Calculated properties

crystal; method; work of separation [J/m²]; shortest distance across [Å]; interface dipole [eV]
BeTe(110)/cubic CdS(110) junction; r²SCAN+rVV10; 1.30; 2.08; 0.14